First-principles data

am-InGaZnO4, Ga atom (bonded to 5 O; 1.98 Å from the defect) at an O vacancy (charge +2; the missing O was bonded to 1 In, 1 Ga and 2 Zn; nearest metals Ga at 2.0 Å, Zn at 2.1 Å, Zn at 2.2 Å, In at 2.4 Å and Ga at 3.5 Å) by r²SCAN (remark: not checked against measurements; a learned potential made the glass; without the cell's charged background, about 0.2 eV higher per unit of positive charge; with the core hole its sign may differ) -> Ga 1s XPS binding energy shift (initial-state approximation) referenced to the mean of all Ga sites in the defect-free film 0.56 eV, initial-state gallium 1s core-electron binding energy minus that of the same atom without the defect 0.51 eV
am-Ga2O3, Ga atom (bonded to 5 O; 2.16 Å from the defect) at an O vacancy holding one H (charge -1; as H on metal; the missing O was bonded to 3 Ga; nearest metals Ga at 1.7 Å, Ga at 1.9 Å, Ga at 2.2 Å, Ga at 2.7 Å and Ga at 3.2 Å) by r²SCAN (remark: not checked against measurements; a learned potential made the glass; metals trap two of the electrons, and in HSE06 such forms are almost never as stable as charge +1; without the cell's charged background, about 0.2 eV higher per unit of positive charge; with the core hole its sign may differ) -> Ga 1s XPS binding energy shift (initial-state approximation) referenced to the mean of all Ga sites in the defect-free film -0.24 eV, initial-state gallium 1s core-electron binding energy minus that of the same atom without the defect -0.15 eV
amorphous GaZnO_x (Ga/Zn = 5/1), Ga atom (bonded to 4 O; 3.96 Å from the defect) at interstitial H (charge +1; as a hydroxyl; nearest metals Ga at 2.5 Å, Zn at 2.6 Å, Ga at 2.8 Å, Ga at 3.4 Å and Zn at 3.5 Å) by r²SCAN (remark: not checked against measurements; a learned potential made the glass; includes a lasting rearrangement of the glass; without the cell's charged background, about 0.2 eV higher per unit of positive charge; with the core hole its sign may differ) -> Ga 1s XPS binding energy shift (initial-state approximation) referenced to the mean of all Ga sites in the defect-free film -0.12 eV, initial-state gallium 1s core-electron binding energy minus that of the same atom without the defect 0.07 eV
amorphous InGaO_x (In/Ga = 1/1), Ga atom (bonded to 6 O; 3.68 Å from the defect) at interstitial H (charge -1; as a hydroxyl; nearest metals In at 2.4 Å, In at 2.5 Å, Ga at 2.8 Å, In at 2.9 Å and In at 3.0 Å) by r²SCAN (remark: not checked against measurements; a learned potential made the glass; it may ionize in a larger cell; metals trap two of the electrons, and in HSE06 such forms are almost never as stable as charge +1; includes a lasting rearrangement of the glass; without the cell's charged background, about 0.2 eV higher per unit of positive charge; with the core hole its sign may differ) -> Ga 1s XPS binding energy shift (initial-state approximation) referenced to the mean of all Ga sites in the defect-free film -0.10 eV, initial-state gallium 1s core-electron binding energy minus that of the same atom without the defect -0.24 eV
a-InGaZnO (In:Ga:Zn = 1:4:1), Ga atom (with a share of the trapped electrons; neighbours O at 1.91, 1.94, 1.96 and 2.17 Å; nearest metal Ga at 2.96 Å; 1.65 Å from the defect) at an O vacancy (charge 0; the missing O was bonded to 3 Ga; nearest metals Ga at 1.5 Å, Ga at 1.7 Å, Ga at 2.3 Å, Ga at 3.1 Å and Zn at 3.1 Å) by r²SCAN (remark: not checked against measurements; a learned potential made the glass; with the core hole its sign may differ) -> Ga 1s XPS binding energy shift (initial-state approximation) referenced to the mean of all Ga sites in the defect-free film 0.45 eV, initial-state gallium 1s core-electron binding energy minus that of the same atom without the defect 0.22 eV
a-InGaZnO (In:Ga:Zn = 2:1:3), Ga atom (bonded to 4 O; 3.99 Å from the defect) at interstitial H (charge -1; as a hydroxyl; nearest metals Zn at 2.4 Å, Zn at 2.5 Å, In at 2.6 Å, In at 2.6 Å and In at 2.7 Å) by r²SCAN (remark: not checked against measurements; a learned potential made the glass; metals trap two of the electrons, and in HSE06 such forms are almost never as stable as charge +1; includes a lasting rearrangement of the glass; without the cell's charged background, about 0.2 eV higher per unit of positive charge; with the core hole its sign may differ) -> Ga 1s XPS binding energy shift (initial-state approximation) referenced to the mean of all Ga sites in the defect-free film 0.18 eV, initial-state gallium 1s core-electron binding energy minus that of the same atom without the defect 0.03 eV
amorphous In-Ga-Zn oxide (In:Ga:Zn = 2:1:1), Ga atom (bonded to 5 O; to 4 O without the defect; 3.09 Å from the defect) at interstitial H (charge -1; as a hydroxyl; nearest metals Ga at 2.4 Å, In at 2.5 Å, In at 2.6 Å, Zn at 2.7 Å and In at 3.0 Å) by r²SCAN (remark: not checked against measurements; a learned potential made the glass; it may ionize in a larger cell; metals trap two of the electrons, and in HSE06 such forms are almost never as stable as charge +1; without the cell's charged background, about 0.2 eV higher per unit of positive charge; with the core hole its sign may differ) -> Ga 1s XPS binding energy shift (initial-state approximation) referenced to the mean of all Ga sites in the defect-free film 0.14 eV, initial-state gallium 1s core-electron binding energy minus that of the same atom without the defect 0.00 eV
a-InGaZnO (In:Ga:Zn = 1:3:2), Ga atom (bonded to 4 O; 3.29 Å from the defect) at an O vacancy holding two H (charge 0; as two H on metals; the missing O was bonded to 1 In, 1 Ga and 2 Zn; nearest metals Zn at 1.7 Å, Ga at 1.9 Å, Zn at 2.3 Å, In at 2.4 Å and Zn at 3.5 Å) by r²SCAN (remark: not checked against measurements; a learned potential made the glass; with the core hole its sign may differ) -> Ga 1s XPS binding energy shift (initial-state approximation) referenced to the mean of all Ga sites in the defect-free film 0.34 eV, initial-state gallium 1s core-electron binding energy minus that of the same atom without the defect -0.02 eV
amorphous In-Ga oxide (In:Ga = 3:1), Ga atom (bonded to 4 O; to 5 O without the defect; 2.30 Å from the defect) at an O vacancy (charge +2; the missing O was bonded to 3 In and 1 Ga; nearest metals In at 2.2 Å, Ga at 2.3 Å, In at 2.3 Å, In at 2.8 Å and Ga at 3.1 Å) by r²SCAN (remark: not checked against measurements; a learned potential made the glass; without the cell's charged background, about 0.2 eV higher per unit of positive charge; with the core hole its sign may differ) -> Ga 1s XPS binding energy shift (initial-state approximation) referenced to the mean of all Ga sites in the defect-free film 0.57 eV, initial-state gallium 1s core-electron binding energy minus that of the same atom without the defect 0.33 eV
a-InGaZnO (In:Ga:Zn = 1:2:1), Ga atom (bonded to 5 O; 2.98 Å from the defect) at interstitial H (charge -1; as a hydroxyl; nearest metals Zn at 2.3 Å, Ga at 2.4 Å, Zn at 2.9 Å, In at 2.9 Å and Ga at 3.0 Å) by r²SCAN (remark: not checked against measurements; a learned potential made the glass; metals trap two of the electrons, and in HSE06 such forms are almost never as stable as charge +1; includes a lasting rearrangement of the glass; without the cell's charged background, about 0.2 eV higher per unit of positive charge; with the core hole its sign may differ) -> Ga 1s XPS binding energy shift (initial-state approximation) referenced to the mean of all Ga sites in the defect-free film -0.14 eV, initial-state gallium 1s core-electron binding energy minus that of the same atom without the defect -0.20 eV
amorphous Ga-Zn oxide (Ga:Zn = 2:1), Ga atom (bonded to 4 O; 3.33 Å from the defect) at an O vacancy (charge 0; the missing O was bonded to 3 Ga; nearest metals Ga at 1.4 Å, Ga at 1.6 Å, Ga at 2.3 Å, Zn at 3.2 Å and Ga at 3.3 Å) by r²SCAN (remark: not checked against measurements; a learned potential made the glass; with the core hole its sign may differ) -> Ga 1s XPS binding energy shift (initial-state approximation) referenced to the mean of all Ga sites in the defect-free film -0.08 eV, initial-state gallium 1s core-electron binding energy minus that of the same atom without the defect 0.17 eV
amorphous In-Ga oxide (In:Ga = 1:2), Ga atom (bonded to 4 O; 3.03 Å from the defect) at an O vacancy (charge +2; the missing O was bonded to 2 In and 1 Ga; nearest metals Ga at 2.1 Å, In at 2.4 Å, In at 2.7 Å, Ga at 3.0 Å and Ga at 3.4 Å) by r²SCAN (remark: not checked against measurements; a learned potential made the glass; without the cell's charged background, about 0.2 eV higher per unit of positive charge; with the core hole its sign may differ) -> Ga 1s XPS binding energy shift (initial-state approximation) referenced to the mean of all Ga sites in the defect-free film 0.20 eV, initial-state gallium 1s core-electron binding energy minus that of the same atom without the defect 0.06 eV